Simulation summary

According to ωB97M-V/C-PCM//B3LYP-D4, Si-O bond breaking by aqueous F⁻/NH<sub>4</sub>⁺ etchant in the Si(OSiH<sub>3</sub>)<sub>2</sub>(CH<sub>3</sub>)-OSiH<sub>3</sub> cluster model of low-k carbon-doped oxide (with 3 extra water molecules treated explicitly, 1 mol L⁻¹ preassembled etchant, via an associative pathway) (remark: this method missed its lab check) has a ΔG‡(25 °C, largest rise from reactants or any earlier minimum) of 81.8 kJ mol⁻¹ and a log10(k<sub>Eyring</sub>/s⁻¹) per bond at 25 °C with 1 mol/L pre-associated etchant of -1.5. At the RPBE//r²SCAN+rVV10 level, the etch reaction Rh(s) + 2 HCl(g) + PMe3(g) → RhCl2(PMe3)(g) + H2(g) of crystalline Rh (space group Fm-3m) (remark: only r2SCAN+rVV10 has a lab check's verdict) shows a total reaction energy per atom removed of 0.05 eV.